First-principles data

At the DFT-PBEsol level, CoMn<sub>2</sub> [P-3m1] (remark: doubtful) shows a C<sub>13</sub> of 101.8 GPa, a C<sub>33</sub> of 363.6 GPa, a C<sub>44</sub> of 91.51 GPa, a maximum site-projected spin moment of 2.659 μB, a polycrystalline Poisson's ratio ν (Hill average) of 0.274 and a longitudinal sound velocity v<sub>l</sub> (polycrystalline) of 6.234 km/s.
At the DFT-HSE06 level, BaO<sub>6</sub>TiW [P312] shows a C<sub>13</sub> of 50.13 GPa, a C<sub>33</sub> of 107.6 GPa, a C<sub>44</sub> of 29.65 GPa, a polycrystalline Poisson's ratio ν (Hill average) of 0.325, a longitudinal sound velocity v<sub>l</sub> (polycrystalline) of 5.108 km/s and a v<sub>t</sub> (polycrystal) of 2.599 km/s.
At the HSE03+SOC level, LiSr2CuO4 [P4/mmm] shows a C<sub>13</sub> of 37.53 GPa, a C<sub>33</sub> of 189.1 GPa, a C<sub>44</sub> of 47.08 GPa, a polycrystalline Poisson's ratio ν (Hill average) of 0.274, a longitudinal sound velocity v<sub>l</sub> (polycrystalline) of 5.913 km/s and a v<sub>t</sub> (polycrystal) of 3.301 km/s.
According to DFT-PBEsol, CaCuGaSr [R3m] has a C<sub>13</sub> of 13.65 GPa, a C<sub>33</sub> of 23.69 GPa, a C<sub>44</sub> of 6.61 GPa, an orientationally averaged unscreened plasma frequency of 3.645 eV, an ab-plane unscreened plasma frequency of 3.737 eV and a c-axis unscreened plasma energy of 3.453 eV.
At the DFT-PBEsol level, CoH<sub>6</sub>Y [R-3m] shows a C<sub>13</sub> of 45.72 GPa, a C<sub>33</sub> of 144.1 GPa, a C<sub>44</sub> of 47.92 GPa, a polycrystalline Poisson's ratio ν (Hill average) of 0.232, a longitudinal sound velocity v<sub>l</sub> (polycrystalline) of 6.051 km/s and a v<sub>t</sub> (polycrystal) of 3.572 km/s.
At the DFT-PBEsol level, AgBaCdPd [R3m] shows a C<sub>13</sub> of 20.37 GPa, a C<sub>33</sub> of 63.93 GPa, a C<sub>44</sub> of 13.43 GPa, an orientationally averaged unscreened plasma frequency of 4.626 eV, an ab-plane unscreened plasma frequency of 5.239 eV and a c-axis unscreened plasma energy of 3.052 eV.
At the DFT-PBEsol level, AsBrCa<sub>3</sub>Cl<sub>2</sub> [P4/mmm] shows a C<sub>13</sub> of 12.77 GPa, a C<sub>33</sub> of 99.21 GPa, a C<sub>44</sub> of 19.35 GPa, a polycrystalline Poisson's ratio ν (Hill average) of 0.232, a longitudinal sound velocity v<sub>l</sub> (polycrystalline) of 4.978 km/s and a v<sub>t</sub> (polycrystal) of 2.942 km/s.
According to DFT-PBEsol, Cs<sub>2</sub>K<sub>2</sub>P<sub>2</sub>Zn [R-3m] has a C<sub>13</sub> of 4.93 GPa, a C<sub>33</sub> of 40.12 GPa, a C<sub>44</sub> of 5.57 GPa, a polycrystalline Poisson's ratio ν (Hill average) of 0.282, a longitudinal sound velocity v<sub>l</sub> (polycrystalline) of 2.912 km/s and a v<sub>t</sub> (polycrystal) of 1.604 km/s.
At the DFT-PBEsol level, Cs2AuBr [P4/mmm] shows a C<sub>13</sub> of 9.17 GPa, a C<sub>33</sub> of 27.85 GPa, a C<sub>44</sub> of 9.47 GPa, a polycrystalline Poisson's ratio ν (Hill average) of 0.247, a longitudinal sound velocity v<sub>l</sub> (polycrystalline) of 2.140 km/s and a v<sub>t</sub> (polycrystal) of 1.240 km/s.
According to DFT-PBEsol, BaScSe2 [R-3m] has a C<sub>13</sub> of 49.82 GPa, a C<sub>33</sub> of 106.1 GPa, a C<sub>44</sub> of 53.43 GPa, an orientationally averaged unscreened plasma frequency of 3.967 eV, an ab-plane unscreened plasma frequency of 4.055 eV and a c-axis unscreened plasma energy of 3.785 eV.
At the DFT-PBEsol level, Mg2CdZn3Te6 [P3m1] shows a C<sub>13</sub> of 27.23 GPa, a C<sub>33</sub> of 81.44 GPa, a C<sub>44</sub> of 12.18 GPa, a polycrystalline Poisson's ratio ν (Hill average) of 0.335, a longitudinal sound velocity v<sub>l</sub> (polycrystalline) of 3.547 km/s and a v<sub>t</sub> (polycrystal) of 1.767 km/s.
According to DFT-PBEsol, Hf2MoRu [P4/mmm] has a C<sub>13</sub> of 127.9 GPa, a C<sub>33</sub> of 328.7 GPa, a C<sub>44</sub> of 62.12 GPa, a polycrystalline Poisson's ratio ν (Hill average) of 0.333, a longitudinal sound velocity v<sub>l</sub> (polycrystalline) of 4.617 km/s and a v<sub>t</sub> (polycrystal) of 2.309 km/s.
According to DFT-PBEsol, CdF<sub>6</sub>Ir [R-3] has a C<sub>13</sub> of 24.45 GPa, a C<sub>33</sub> of 55.42 GPa, a C<sub>44</sub> of 25.75 GPa, a maximum site-projected spin moment of 0.552 μB, a polycrystalline Poisson's ratio ν (Hill average) of 0.266 and a longitudinal sound velocity v<sub>l</sub> (polycrystalline) of 2.626 km/s.
At the DFT-PBEsol level, GeHg<sub>2</sub>Te<sub>4</sub> [I-42m] shows a C<sub>13</sub> of 21.64 GPa, a C<sub>33</sub> of 32.33 GPa, a C<sub>44</sub> of 18.76 GPa, a polycrystalline Poisson's ratio ν (Hill average) of 0.293, a longitudinal sound velocity v<sub>l</sub> (polycrystalline) of 2.410 km/s and a v<sub>t</sub> (polycrystal) of 1.303 km/s.
At the DFT (LDA) level, Cs2SeN2 [R-3m] shows a C<sub>13</sub> of 7.46 GPa, a C<sub>33</sub> of 55.26 GPa, a C<sub>44</sub> of 10.14 GPa, a polycrystalline Poisson's ratio ν (Hill average) of 0.281, a longitudinal sound velocity v<sub>l</sub> (polycrystalline) of 2.755 km/s and a v<sub>t</sub> (polycrystal) of 1.521 km/s.
At the DFT-PBEsol level, Al<sub>2</sub>AsCuS<sub>2</sub> [I-4m2] shows a C<sub>13</sub> of 66.39 GPa, a C<sub>33</sub> of 112.1 GPa, a C<sub>44</sub> of 45.87 GPa, a polycrystalline Poisson's ratio ν (Hill average) of 0.312, a longitudinal sound velocity v<sub>l</sub> (polycrystalline) of 6.017 km/s and a v<sub>t</sub> (polycrystal) of 3.146 km/s.